First-principles data

| Compound | Symmetry | System | Method | Remark | Result |
|---|---|---|---|---|---|
| PtAu3 | Pmmm | - | r2SCAN+SOC | - | average DOS within approximately ±0.4 eV of the Fermi level 0.413 states/eV per atom |
| CaCuO2 | P4/mmm | Rh substituting for Cu, 1 in 8 | SOGGA | - | average DOS within approximately ±0.4 eV of the Fermi level 0.310 states/eV per atom; spin polarization near E_F -27.27 %; total magnetic moment per cell 1.866 Bohr magnetons; maximum local spin moment 0.890 Bohr magnetons |
| silver nitrate | R-3c | neutral V_N defect, simulation box of 30 atoms | DFT-LDA | - | total magnetic moment per cell 1 Bohr magnetons; maximum local spin moment 0.350 Bohr magnetons |
| ordered Hf0.5Ti0.5C | - | (100)-cut slab, approximately 10 Å thick, {110} in cubic notation, with chromium replacing the outermost titanium | GGA-PBEsol | - | work function φ 4.03 eV |
| Ru5Co | R32 | neutral O_i defect, Ru-rich environment, 24 atoms per supercell | DFT-LDA | doubtful: it includes the strain energy of another functional's geometry | defect formation enthalpy ΔH_f 0.37 eV |
| Ca2LaYIr2Zn2 | C2 | - | DFT-LDA | - | average DOS within approximately ±0.4 eV of the Fermi level 0.644 states/eV per atom |
| MnB | Cmcm | Fe substituting for Mn, 1 in 12 | PBEsol+DMFT | - | largest local d moment surviving at long times in the paramagnet 1.382 Bohr magnetons; largest instantaneous d-shell magnetic moment 2.292 Bohr magnetons |
| Sc6Al2CO | Fm-3m | - | SG4 | - | average DOS within approximately ±0.4 eV of the Fermi level 0.457 states/eV per atom |
| Sc6GeTe2S3 | C2 | - | PET-OMat-S (machine-learned potential) | - | bulk modulus K 75 GPa |
| Ba2GeSe4 | P21/m | - | LAK | - | calculated largest gap near E_F 2.137 eV; calculated energy gap between occupied and unoccupied states 2.137 eV |
| ScInS3 | - | neutral V_S defect (next to 1 In and 2 Sc) in a sheet, simulation box of 20 atoms | BLYP | doubtful | VBM depth below vacuum 5.92 eV |
| MgPt2Ga | P4/mmm | neutral V_Pt defect, vs. pure elements, 32 atoms/cell | r2SCAN+SOC | doubtful: it includes the strain energy of another functional's geometry | defect formation enthalpy ΔH_f 1.71 eV |